First-principles data

r2SCAN+rVV10 predicts that vacancy-ordered double perovskite Cs2TeBr6 [Fm-3m] has a band center ε_4p − E$_{VBM}$ of occupied Br states of -1.65 eV.